Simulation summary

polar dissociation of an isolated SiCl2(AsH3) molecule to SiCl2⁻ and AsH3⁺ by electron impact; PBE0-D3(BJ)//ωB97X-D3(BJ) (remark: not checked against measurements); thermochemical threshold energy at 0 K 8.73 eV
loss of H⁻ from CH2F2 on gas-phase electron attachment to leave neutral CHF2; PBE0-D3(BJ)//ωB97X-D3(BJ) (remark: not checked against measurements); thermochemical threshold energy at 0 K 3.53 eV
dissociative ionization of gaseous MoH2F2 by electron impact to give rearranged MoH2F⁺, neutral F and 2 outgoing electrons; B2GP-PLYP-D3(BJ)//ωB97X-D3(BJ) (remark: not checked against measurements; a ground state's spin is unsure); thermochemical threshold energy at 0 K 13.46 eV
electron-attachment-induced NSi2H6 loss from gas-phase ZrCl3(NSi2H6) giving ZrCl3⁻; ωB97M-V//ωB97X-D3(BJ) (remark: not checked against measurements; a ground state's spin is unsure); thermochemical threshold energy at 0 K 3.17 eV
gas-phase electron-impact dissociative ionization MoF5(NCO) + e⁻ → NCO⁺ + MoF5 + 2e⁻; B2GP-PLYP-D3(BJ)//ωB97X-D3(BJ) (remark: not checked against measurements); thermochemical threshold energy at 0 K 14.43 eV
reaction TeCl(SH)(g) + e⁻ → Te(SH)⁺(g) + Cl⁻(g) + e⁻; r2SCAN-D4//ωB97X-D3(BJ) (remark: not checked against measurements; a ground state's spin is unsure); thermochemical threshold energy at 0 K 7.49 eV
gas-phase dissociative ionization e⁻ + SiMe2(OSiMe3)2 → SiMe2(OSiMe3) + OSiMe3⁺ (rearranged) + 2 e⁻, parent molecule: octamethyltrisiloxane; r2SCAN-D4//ωB97X-D3(BJ) (remark: not checked against measurements); thermochemical threshold energy at 0 K 11.87 eV
gas-phase dissociative ionization e⁻ + SiH3CH2SiH2Me → CH3SiH2CH2SiH2⁺ (rearranged) + H + 2 e⁻, parent molecule: 1,3-disilabutane; CCSD(T)//ωB97X-D3(BJ) (remark: not checked against measurements); thermochemical threshold energy at 0 K 10.22 eV
loss of Cl⁻ from CFClBr2 on gas-phase electron attachment to leave neutral CFBr2; B2GP-PLYP-D3(BJ)//ωB97X-D3(BJ) (remark: not checked against measurements); thermochemical threshold energy at 0 K -0.42 eV
gas-phase dissociative ionization e⁻ + PH2(NEt2) → PH(NEt2) + H⁺ + 2 e⁻; r2SCAN-D4//ωB97X-D3(BJ) (remark: not checked against measurements); thermochemical threshold energy at 0 K 16.55 eV
the gas-phase dissociative electron attachment e⁻ + InH(OEt) → In(OEt) + H⁻; r2SCAN-D4//ωB97X-D3(BJ) (remark: not checked against measurements); thermochemical threshold energy at 0 K 0.35 eV
gas-phase dissociative ionization e⁻ + Ru(allyl)2(CO) → Ru(allyl)(CO)⁺ + allyl + 2 e⁻; PBE0-D3(BJ)//ωB97X-D3(BJ) (remark: not checked against measurements); thermochemical threshold energy at 0 K 9.80 eV
the gas-phase dissociative ionization e⁻ + ZrCl → Zr⁺ + Cl + 2 e⁻; B2GP-PLYP-D3(BJ)//ωB97X-D3(BJ) (remark: not checked against measurements; a ground state's spin is unsure; an atom's spin-orbit lowering may be too small); thermochemical threshold energy at 0 K 11.14 eV
gas-phase dissociative electron attachment e⁻ + InH(NEt2) → In(NEt2) + H⁻; B2GP-PLYP-D3(BJ)//ωB97X-D3(BJ) (remark: not checked against measurements); thermochemical threshold energy at 0 K 0.37 eV
loss of H⁻ from SnHCl3 on gas-phase electron attachment to leave neutral SnCl3; B2GP-PLYP-D3(BJ)//ωB97X-D3(BJ) (remark: not checked against measurements); thermochemical threshold energy at 0 K 2.33 eV
gas-phase dissociative ionization e⁻ + Si(NMe2)(OMe)2 → Si(OMe)2⁺ + NMe2 + 2 e⁻; PBE0-D3(BJ)//ωB97X-D3(BJ) (remark: not checked against measurements); thermochemical threshold energy at 0 K 10.39 eV
gas-phase reaction e + Hf(O)H2 → Hf(O)H + H⁺ + 2e; ωB97M-V//ωB97X-D3(BJ) (remark: not checked against measurements); thermochemical threshold energy at 0 K 16.53 eV
the gas-phase dissociative ionization e⁻ + CH2=CF → CF + CH2⁺ + 2 e⁻, parent molecule: 1-fluorovinyl radical; r2SCAN-D4//ωB97X-D3(BJ) (remark: not checked against measurements); thermochemical threshold energy at 0 K 15.96 eV
the gas-phase dissociative ionization e⁻ + IrO4 → IrO3⁺ + O + 2 e⁻; ωB97M-V//ωB97X-D3(BJ) (remark: not checked against measurements); thermochemical threshold energy at 0 K 12.64 eV
gas-phase dissociative ionization e⁻ + GeMe3(Me-amd) → GeMe2(Me-amd)⁺ + CH3 + 2 e⁻, Me-amd: N,N'-dimethylacetamidinato; r2SCAN-D4//ωB97X-D3(BJ) (remark: not checked against measurements); thermochemical threshold energy at 0 K 7.49 eV
gas-phase ion-pair formation e⁻ + AsMe → As⁻ + CH3⁺ + e⁻; CCSD(T)//ωB97X-D3(BJ) (remark: not checked against measurements); thermochemical threshold energy at 0 K 11.35 eV
gas-phase reaction e + MoO2FCl → MoO2Cl + F⁺ + 2e; r2SCAN-D4//ωB97X-D3(BJ) (remark: not checked against measurements); thermochemical threshold energy at 0 K 23.26 eV
gas-phase dissociative electron attachment e⁻ + W(vinyl)Cl5 → WCl5⁻ + C2H3; ωB97M-V//ωB97X-D3(BJ) (remark: not checked against measurements; far from the other functionals); thermochemical threshold energy at 0 K -2.35 eV
SnCl3⁻ formation by electron attachment to gas-phase SnCl4 with loss of a neutral chlorine atom; PBE0-D3(BJ)//ωB97X-D3(BJ) (remark: not checked against measurements); thermochemical threshold energy at 0 K -0.51 eV